{"formula": "Cs2CdS2", "sg": "Ibam", "xc": "r²SCAN+D4", "computed widest gap near the Fermi level [eV]": 2.879, "computed gap between filled and empty levels [eV]": 2.879}
{"formula": "CaNiN", "sg": "P42/mmc", "case": "Mg atom occupying a Ni lattice site (MgNi), substituted fraction x = 1/8", "xc": "r²SCAN", "substitution energy [eV]": 0.6}